Calculated properties

methylated amorphous SiO₂ with 2.8 Si-CH₃/nm² and 1.4 OH/nm² (model of SiOCH), reaction OH* + EtSH → SEt* + H2O (EtSH = ethanethiol), 1.45 nm² slab cell, gas phase at 10 Pa
functional: transition-state theory on rev-vdW-DF2//r2SCAN+rVV10
remark: this method missed its lab check on sticking probabilities; one patch of a glass that a learned potential made; the slab may have a lower form; with estimated vibrations
k_B T² d ln k/dT for the reaction from the adsorbed state at 250 °C: 1.55 eV
log10 k_fwd (k_fwd in s⁻¹, adsorbed reactant) at 250 °C: -3.5
log10(k_rev/s⁻¹) at 250 °C: 4.2
log10 of the reaction probability at 250 °C: -14.8

amorphous HfO₂ surface with an OH density of 6.7 nm⁻², reaction [C5H13O2Si]* + HfCp(NMe2)3 → NMe2* + [C5H13O2Si]Hf(C5H5)(NMe2)2* (HfCp(NMe2)3 = (cyclopentadienyl)tris(dimethylamido)hafnium) at a full inhibitor layer of trimethoxy(propyl)silane (bound by Si(nPr)(OMe)3 + H* → SiC5H13O2* + CH4O; 2.5 per nm²), 1.19 nm² slab cell, gas phase at 10 Pa
functional: transition-state theory on HSE06-D3(BJ)//r2SCAN+rVV10
remark: not checked against measurements; from a constrained structure, not a true saddle; one patch of a glass that a learned potential made; with estimated vibrations
k_B T² d ln k/dT for the reaction from the adsorbed state at 250 °C: 3.21 eV
log10 k_fwd (k_fwd in s⁻¹, adsorbed reactant) at 250 °C: -22.8
log10 of the reaction probability at 250 °C: -35.9

clean ruthenium (0001) surface, reaction [C2H3O2]* + Ru(chd)(CO)3 → [C2H3O2]Ru(chd)(CO)2* + CO (Ru(chd)(CO)3 = tricarbonyl(1,3-cyclohexadiene)ruthenium) at a full inhibitor layer of acetic acid (bound by AcOH → C2H3O2* + ½ H2; 7.6 per nm²), 1.57 nm² slab cell, gas phase at 10 Pa
functional: transition-state theory on optB88-vdW//r2SCAN+rVV10
remark: not checked against measurements; an unconfirmed saddle; with estimated vibrations
k_B T² d ln k/dT for the reaction from the adsorbed state at 250 °C: 2.20 eV
log10 k_fwd (k_fwd in s⁻¹, adsorbed reactant) at 250 °C: -10.9
log10(k_rev/s⁻¹) at 250 °C: 7.0
log10 of the reaction probability at 250 °C: -24.4

TiN (100), bare, reaction WF6 → WF6* (between the inhibitors) at a full inhibitor layer of butanethiol (bound by BuSH → C4H9S* + ½ H2; 5.6 per nm²), less one molecule per cell,, 1.78 nm² slab cell, gas phase at 10 Pa
functional: transition-state theory on rev-vdW-DF2//r2SCAN+rVV10
remark: not checked against measurements; from a constrained structure, not a true saddle; the inhibitors move aside, over an unknown barrier; the reference layer relaxed to a lower form; the top may be a constrained point on the way into the layer; with estimated vibrations
k_B T² d ln k/dT for the reaction from the adsorbed state at 400 °C: 0.28 eV
log10 k_fwd (k_fwd in s⁻¹, adsorbed reactant) at 400 °C: 10.1
log10(k_rev/s⁻¹) at 400 °C: 7.0
log10 of the site-normalised forward rate (s⁻¹) at 400 °C, reverse step neglected: 1.2

amorphous Al₂O₃ surface with an OH density of 7.2 nm⁻², reaction [C2F3O2]* + Mo(CO)6 → [C2F3O2]Mo(CO)5* + CO at a full inhibitor layer of CF3COOH (bound by CF3COOH + OH* → C2O2F3* + H2O; 3.6 per nm²), 1.11 nm² slab cell, gas phase at 10 Pa
functional: transition-state theory on r2SCAN+rVV10
remark: not checked against measurements; an unconfirmed saddle; one patch of a glass that a learned potential made; the slab has a lower form; with estimated vibrations
k_B T² d ln k/dT for the reaction from the adsorbed state at 250 °C: 1.56 eV
log10 of the prefactor of the reaction from the adsorbed state in s⁻¹ at 250 °C: 12.8
log10 k_fwd (k_fwd in s⁻¹, adsorbed reactant) at 250 °C: -2.2
log10(k_rev/s⁻¹) at 250 °C: 8.4
log10 of the reaction probability at 250 °C: -13.6

a-Si₃N₄ with 4.3 NH₂/nm² and 4.3 NH/nm², reaction N-H* + MoO2Cl2 → N-MoO2Cl* + HCl at a full inhibitor layer of CF3COOH (bound by CF3COOH + NH2* → C2O2F3* + NH3; 3.4 per nm²), less one molecule per cell,, 1.16 nm² slab cell, gas phase at 10 Pa
functional: transition-state theory on ωB97M-V//r2SCAN+rVV10
remark: not checked against measurements; its edge-sharing tetrahedra may be unusually reactive; one patch of a glass that a learned potential made; the slab has a lower form; with estimated vibrations
k_B T² d ln k/dT for the reaction from the adsorbed state at 400 °C: 1.17 eV
log10 k_fwd (k_fwd in s⁻¹, adsorbed reactant) at 400 °C: 4.5
log10(k_rev/s⁻¹) at 400 °C: 12.5
log10 of the reaction probability at 400 °C: -6.2

clean tungsten (110) surface, reaction Hf(NMe2)4 → C8H23HfN4* + H* (by C-H scission; Hf(NMe2)4 = tetrakis(dimethylamido)hafnium) at a full inhibitor layer of 1-hexyne (bound by BuCCH → C6H9* + ½ H2; 5.4 per nm²), less one molecule per cell,, 1.48 nm² slab cell, gas phase at 10 Pa
functional: transition-state theory on r2SCAN+rVV10
remark: not checked against measurements; with estimated vibrations
k_B T² d ln k/dT for the reaction from the adsorbed state at 250 °C: 1.39 eV
log10 of the prefactor of the reaction from the adsorbed state in s⁻¹ at 250 °C: 8.5
log10 k_fwd (k_fwd in s⁻¹, adsorbed reactant) at 250 °C: -4.8
log10 of the reaction probability at 250 °C: -19.4

bare Pt(111), reaction aniline → NHPh* + H* (by N-H scission), 1.07 nm² cell, gas at 10 Pa
functional: transition-state theory on optB88-vdW//r2SCAN+rVV10
remark: r2SCAN+rVV10 missed its lab check on sticking probabilities; its electronic state is in doubt
k_B T² d ln k/dT for the reaction from the adsorbed state at 250 °C: 0.95 eV
log10 k_fwd (k_fwd in s⁻¹, adsorbed reactant) at 250 °C: 3.4
log10(k_rev/s⁻¹) at 250 °C: 9.1
log10 of the reaction probability at 250 °C: 0.0

bare Cu(111), reaction Hf(OiPr)4 → C12H27HfO4* + H* (by C-H scission; Hf(OiPr)4 = tetraisopropoxohafnium) at a full inhibitor layer of aniline (bound by aniline → C6H6N* + ½ H2; 5.4 per nm²), 1.48 nm² cell, gas at 10 Pa
functional: transition-state theory on optB88-vdW//r2SCAN+rVV10
remark: not checked against measurements; a higher saddle may lie on the way; a surface atom is drawn up, over an unknown barrier; an unconfirmed saddle; the inhibitors move aside, over an unknown barrier; with estimated vibrations
k_B T² d ln k/dT for the reaction from the adsorbed state at 250 °C: 2.29 eV
log10 k_fwd (k_fwd in s⁻¹, adsorbed reactant) at 250 °C: -10.2
log10(k_rev/s⁻¹) at 250 °C: 8.2
log10 of the reaction probability at 250 °C: -20.5

clean molybdenum (110) surface, reaction MoO2Cl2 → MoO2Cl* + Cl* at a full inhibitor layer of aniline (bound by aniline → C6H6N* + ½ H2; 2.6 per nm²), less one molecule per cell,, 1.54 nm² slab cell, gas phase at 10 Pa
functional: transition-state theory on r2SCAN+rVV10
remark: not checked against measurements; with estimated vibrations
k_B T² d ln k/dT for the reaction from the adsorbed state at 400 °C: 0.17 eV
log10 of the prefactor of the reaction from the adsorbed state in s⁻¹ at 400 °C: 13.2
log10 k_fwd (k_fwd in s⁻¹, adsorbed reactant) at 400 °C: 11.9
log10(k_rev/s⁻¹) at 400 °C: 12.2
log10 of the site-normalised forward rate (s⁻¹) at 400 °C, reverse step neglected: 4.2

amorphous TiO2 with 4.1 OH per nm², reaction O-H* + RuCpEt(CO)2 → O-Ru(C5H5)(CO)2* + C2H6 (RuCpEt(CO)2 = dicarbonyl(cyclopentadienyl)(ethyl)ruthenium), 1.46 nm² cell, gas at 10 Pa
functional: transition-state theory on r2SCAN+rVV10
remark: this method missed its lab check on sticking probabilities; one patch of a glass that a learned potential made
k_B T² d ln k/dT for the reaction from the adsorbed state at 250 °C: 1.02 eV
log10 of the prefactor of the reaction from the adsorbed state in s⁻¹ at 250 °C: 12.5
log10 k_fwd (k_fwd in s⁻¹, adsorbed reactant) at 250 °C: 2.8
log10(k_rev/s⁻¹) at 250 °C: -2.4
log10 of the reaction probability at 250 °C: -7.0

bare C54-TiSi₂(001) slab, reaction MoCl5 → MoCl4* + Cl* at a full inhibitor layer of pyridine (bound by pyridine → C5H4N* + H*; 3.8 per nm²), less one molecule per cell,, 1.57 nm² slab cell, gas phase at 10 Pa
functional: transition-state theory on r2SCAN+rVV10
remark: not checked against measurements; the inhibitors move aside, over an unknown barrier; the slab has a lower form; with estimated vibrations
k_B T² d ln k/dT for the reaction from the adsorbed state at 400 °C: 0.15 eV
log10 of the prefactor of the reaction from the adsorbed state in s⁻¹ at 400 °C: 13.2
log10 k_fwd (k_fwd in s⁻¹, adsorbed reactant) at 400 °C: 12.0
log10 of the reaction probability at 400 °C: 0.0